## InP(110) surface carrying 5.4 adsorbed chlorine atoms per nm², with no adsorbates beforehand, removal of one surface atom as InCl(g), 1.47 nm² supercell
r2SCAN+rVV10 results
remark: not checked against measurements; a rebuilt layer, which a real surface needn't reach; an upper bound
removal energy (at the easiest site found, with any ligands taken from the surface): 2.82 eV

## initially bare Cu(110), after adsorbing 16.7 S per nm², removal of one surface atom as Cu(g), 0.72 nm² cell
r2SCAN+rVV10 results
remark: not checked against measurements; a rebuilt layer, which a real surface needn't reach; an upper bound
removal energy (at the easiest site found, with any ligands taken from the surface): 4.54 eV

## Si(100)-(2×1) passivated with one H per dimer atom (two per dimer) at an adsorbed HF coverage of 5.1 per nm², removal of one surface atom as SiF4(g), 1.18 nm² supercell
RPBE//r2SCAN+rVV10 results
remark: not checked against measurements; a rebuilt layer, which a real surface needn't reach; an upper bound
removal energy (at the easiest site found, with any ligands taken from the surface): 0.37 eV

## initially bare a-InGaZnO$_4$ with 1.7 HCl adsorbed per nm², removal of one surface atom as H2O(g), 1.16 nm² supercell
HSE06//r2SCAN+rVV10 results
remark: not checked against measurements; a rebuilt layer, which a real surface needn't reach; an upper bound; one patch of a glass that a learned potential made
removal energy (at the easiest site found, with any ligands taken from the surface): 2.14 eV

## chlorine-terminated (100) surface of Si$_{0.5}$Ge$_{0.5}$ in the 2×1 reconstruction, each dimer atom singly capped, following adsorption of 19.6 oxygen atoms per square nanometer, removal of one surface atom as SiCl(g), 1.23 nm² supercell
rev-vdW-DF2//r2SCAN+rVV10 results
remark: not checked against measurements; a rebuilt layer, which a real surface needn't reach; an upper bound; one random arrangement of the alloy
removal energy (at the easiest site found, with any ligands taken from the surface): 12.24 eV

## HF-exposed hydroxylated m-HfO$_2$(001) (starting surface 7.6 bridging OH/nm², HF uptake 5.7 per nm²), removal of one surface atom as HfF4(g), 1.05 nm² supercell
RPBE//r2SCAN+rVV10 results
remark: not checked against measurements; a rebuilt layer, which a real surface needn't reach; an upper bound
removal energy (at the easiest site found, with any ligands taken from the surface): 2.92 eV

## fluorine-modified In$_2$O$_3$(111) (bixbyite, bare starting surface, 6.8 substitutions/nm², each replacing one O with 2 F), removal of one surface atom as InF3(g), 1.78 nm² supercell
RPBE//r2SCAN+rVV10 results
remark: not checked against measurements; a rebuilt layer, which a real surface needn't reach; an upper bound
removal energy (at the easiest site found, with any ligands taken from the surface): 3.05 eV

## initially clean Ru(0001) after adsorption of 4.0 F atoms per nm², removal of one surface atom as Ru(g), 0.76 nm² supercell
rev-vdW-DF2//r2SCAN+rVV10 results
remark: not checked against measurements; an upper bound
removal energy (at the easiest site found, with any ligands taken from the surface): 8.20 eV